## TiN in Fm-3m, in shear on (001) along [100], other stresses relaxed
r²SCAN results
remark: not checked against measurements
engineering shear strain γ_m corresponding to the stress maximum: 28 %

## gas-phase ion-pair formation e⁻ + AlH2(OtBu) → AlH(OtBu)⁺ (rearranged) + H⁻ + e⁻
B2GP-PLYP-D3(BJ)//ωB97X-D3(BJ) results
remark: not checked against measurements
thermochemical reaction threshold ΔE(0 K): 9.59 eV

## gaseous HfCl4, name: hafnium tetrachloride
ωB97M-V//ωB97X-D3(BJ) results
E(cation//cation) − E(cation//neutral): -0.60 eV
ΔE_relax (anion, neutral geometry → anion geometry): -0.65 eV

## non-crystalline In–Ga–Zn oxide with [In]:[Ga]:[Zn] = 2:3:1, metal with a share of the trapped electrons at an O vacancy holding one H (charge -1; with two electrons trapped on metals)
HSE06 on r2SCAN geometries results
remark: such values missed their lab check, which had only other elements; a learned potential made the glass; most sites may ionize in a larger cell; some sites include a lasting rearrangement of the glass; most sites are probably less stable than at charge +1
mean absolute nuclear quadrupole coupling constant C_Q of indium-115 across 5 sites where that atom is indium: 223 MHz
¹¹⁵In C_Q magnitude (min. of 5 In sites): 101 MHz
unsigned quadrupolar coupling C_Q of the ¹¹⁵In nucleus, greatest value among 5 sites where the species is In: 363 MHz
1σ variation over 5 In sites in the unsigned ¹¹⁵In NMR quadrupolar coupling C_Q: 96 MHz

## Ge–Ge oxidation in GeHF2–GeH3 (Ge cluster model) by CH3CO3H(aq), stepwise oxidative pathway, 1 M etchant, 3 added explicit waters
ωB97M-V/SMD//B3LYP-D4 results
remark: this method missed its lab check; ωB97M-V's barriers for Ge and SiGe are far above those from measured etch rates
gas-phase electronic term ΔE‡_gas of the Gibbs energy of activation at 25 °C: 56.1 kJ mol⁻¹
continuum solvation term of the activation Gibbs energy ΔG‡ at 25 °C: -0.1 kJ mol⁻¹
zero-point vibrational energy (ZPVE) contribution to the Gibbs energy of activation at 25 °C: 3.2 kJ mol⁻¹
thermal enthalpy component of the free energy barrier at 25 °C: -0.9 kJ mol⁻¹
ΔG‡ − ΔH‡ at 25 °C (entropic term, −TΔS‡): 57.3 kJ mol⁻¹

## regular Si-N bond near the interface of Si3N4 on Si(001), 0.5 Å into the Si from interface 1, total charge 0, reaction: Si-N + H2O → Si-OH + H-N
r²SCAN results
remark: one path at one site in one model; not checked against measurements
backward barrier: 0.63 eV

## non-crystalline In–Ga–Zn oxide with [In]:[Ga]:[Zn] = 2:1:3, interstitial H (charge 0; as H on metal; nearest metals Zn at 1.7 Å, Zn at 1.8 Å, Zn at 2.1 Å, Zn at 3.5 Å and Ga at 3.5 Å)
LAK on r2SCAN geometries results
remark: not checked against measurements; a learned potential made the glass; the structure isn't a minimum in HSE06; this form is never the stable one in HSE06
rms width of the whole ESR spectrum from In, Ga and H hyperfine coupling: 8.2 mT
standard deviation of the complete electron paramagnetic resonance line shape from hyperfine coupling to all indium, gallium and hydrogen nuclei but the single largest contributor: 4.1 mT
spin participation ratio (as a fraction of a cell of about 160 atoms): 0.093

## V_O with added H near the a-Al2O3/a-InGaZnO4 interface, at a depth of 5.1 Å in amorphous Al2O3 from interface 2
r²SCAN results
remark: one site in one model; the passivant doesn't stay bonded at the defect; its depth differs with its charge; this method missed its lab check
O–H interatomic distance, q = +3: 0.967 Å
ν̃_harm(O-H), charge state +3: 3707 cm^-1
anharmonic ν̃(O–H) stretch, charge state +3: 3522 cm^-1
harmonic ω(O-D) at charge state +3: 2698 cm^-1
O-D local vibrational mode (LVM) frequency with anharmonic correction, charge state +3: 2600 cm^-1